Simulation summary

formula & system & functional & result \\
\hline
second intermediate in the aqueous cleavage of the Ge-Ge bond of GeH2(GeH3)-GeH3 (a cluster model of germanium) by F⁻ & 6 further explicit waters, etchant at 1 mol/L, direct path with no adduct; at this point: with the bond broken and a new group on the center & ωB97M-V/SMD//B3LYP-D4 & intrinsic atomic orbital (IAO) charge on the Ge center 0.70 e; leaving-germanium IAO charge -0.39 e \\
TS3 (aqueous Ge–Si cleavage by HF$_{2}$⁻, Ge(SiH$_{3}$)(OH)F-SiH$_{3}$ cluster model of SiGe) & 3 further explicit waters, etchant at 1 mol/L, associative path; at this point: 2 H transfers & ωB97M-V/SMD//B3LYP-D4 & intrinsic atomic orbital (IAO) charge on the Ge center 1.42 e; leaving-silicon IAO charge -0.10 e \\
intermediate formed during Ge–Si scission of GeH$_{2}$(SiH$_{3}$)-SiH$_{3}$ (SiGe model cluster) by OH⁻ in water & 4 further explicit waters, etchant at 1 mol/L, direct path with no adduct; at this point: with the bond broken and a new group on the center & ωB97M-V/SMD//B3LYP-D4 & intrinsic atomic orbital (IAO) charge on the Ge center 0.64 e; leaving-silicon IAO charge -0.28 e; WBI(Ge–O, new bond) 0.71 \\
third transition state in the aqueous cleavage of the Ge-Ge bond of Ge(GeH3)(OH)2-GeH3 (a cluster model of germanium) by F⁻ & no further explicit waters, etchant at 1 mol/L, associative path; at this point: H transfer & ωB97M-V/SMD//B3LYP-D4 & intrinsic atomic orbital (IAO) charge on the Ge center 1.37 e; leaving-germanium IAO charge -0.06 e \\
intermediate in the aqueous cleavage of the Ge-Ge bond of GeH2(OH)-GeH3 (a cluster model of germanium) by HF2⁻ with NH4⁺ & 3 further explicit waters, etchant at 1 mol/L, its parts already together, direct path with no adduct; at this point: with the bond broken and a new group on the center & ωB97M-V/SMD//B3LYP-D4 & intrinsic atomic orbital (IAO) charge on the Ge center 1.24 e; leaving-germanium IAO charge -0.36 e; WBI(Ge–F, new bond) 0.56 \\
fourth transition state in the aqueous oxidation of the Ge-Si bond of Ge(OH)F2-SiH3 (a cluster model of SiGe) by H2O2 & 3 further explicit waters, etchant at 1 mol/L, multistep oxidation; at this point: 2 H transfers & ωB97M-V/SMD//B3LYP-D4 & intrinsic atomic orbital (IAO) charge on the Ge center 1.00 e; leaving-silicon IAO charge 1.02 e \\
second intermediate in the aqueous oxidation of the Ge-Si bond of Ge(OH)F2-SiH3 (a cluster model of SiGe) by peracetic acid & 3 further explicit waters, etchant at 1 mol/L, multistep oxidation; at this point: with the bond broken and nothing in its place & ωB97M-V/SMD//B3LYP-D4 & intrinsic atomic orbital (IAO) charge on the Ge center 0.99 e; leaving-silicon IAO charge 1.01 e \\